* (111)-oriented gold with a clean surface, etch step CH3F(g) → CH3 (on 1 Au) + F (on 2 Au) (CH3F breaking its C-F bond), 1.16 nm² supercell: r2SCAN+rVV10 (remark: a structure isn't fully relaxed) F-C separation at the saddle point (bond broken in the reaction) 2.02 Å, lower bound on the imaginary-mode wavenumber of the transition state 530 cm^-1